Task: estimate the PET-OMAD-S (machine-learned potential) result for TaNb5C3 [#8].
Answer: formation energy -0.6 eV per atom

Task: estimate the LDA result for Zr2VTiSi4 [#6] (remark: doubtful: it includes the strain energy of another functional's geometry).
Answer: formation energy -0.8 eV per atom

Task: estimate the r²SCAN-L result for Nb5VC6 [#164] (remark: doubtful: it includes the strain energy of another functional's geometry).
Answer: formation energy -0.6 eV per atom

Q: What does MS-PBEl give for CaNiZn [#74] (remark: doubtful: it includes the strain energy of another functional's geometry)?
A: The formation energy is -0.1 eV per atom.

Q: What does PBEsol give for Cs3K2AuSb2 [#166]?
A: The formation energy is -0.5 eV per atom.

Q: What does r2SCAN give for TaWTi2Si4 [Pmm2]?
A: The formation energy is -0.3 eV per atom.

Q: What does r2SCAN give for Sr4BiAs [#63]?
A: The formation energy is -1.0 eV per atom.

Q: What does r²SCAN+rVV10 give for TaTiCrRu [#99] (remark: doubtful: it includes the strain energy of another functional's geometry)?
A: The formation energy is -0.3 eV per atom.

Task: estimate the PET-OMAD-S (machine-learned potential) result for YAgS2 [#10].
Answer: formation energy -1.4 eV per atom

Task: estimate the PBEsol result for HfIrCuAl [F-43m].
Answer: formation energy -0.6 eV per atom

Q: What does MS-PBEl give for Na2AcYS4 [P2/m]?
A: The formation energy is -1.9 eV per atom.

Q: What does r2SCAN give for W3TiRh2 [#42]?
A: The formation energy is 0.0 eV per atom.

Task: estimate the HSE06 result for Mg2NiCu3 [#166].
Answer: formation energy -0.1 eV per atom

Q: What does HSE06 give for NaLiZnSiSe4 [#7]?
A: The formation energy is -0.9 eV per atom.

Task: estimate the PBEsol result for ordered In0.5Ga0.5As [#8].
Answer: formation energy -0.2 eV per atom

Q: What does PET-OMat-S (machine-learned potential) give for TiSiC2 [#160]?
A: The formation energy is -0.1 eV per atom.

Q: What does HSE06 give for PtAl7 [P-1] (remark: doubtful: it includes the strain energy of another functional's geometry)?
A: The formation energy is -0.3 eV per atom.

Task: estimate the PBEsol result for MgTiN2 [#141].
Answer: formation energy -1.4 eV per atom

Q: What does rev-vdW-DF2 give for PbF3 [#225] (remark: doubtful: it includes the strain energy of another functional's geometry)?
A: The formation energy is -2.2 eV per atom.

Task: estimate the r2SCAN result for Ti4S2Se5Te [#156] (remark: doubtful: it includes the strain energy of another functional's geometry).
Answer: formation energy -1.3 eV per atom

Task: estimate the PBEsol result for TiReS3Se [#156] (remark: doubtful: it includes the strain energy of another functional's geometry).
Answer: formation energy -0.8 eV per atom

Task: estimate the HSE06 result for Be2Mg2STe3 [#25].
Answer: formation energy -0.8 eV per atom

Q: What does MACE-MPA-0 (machine-learned potential) give for Fe4Pt5 [#139]?
A: The formation energy is -0.2 eV per atom.

Q: What does r2SCAN give for BaSrBeAs2 [#36]?
A: The formation energy is -1.1 eV per atom.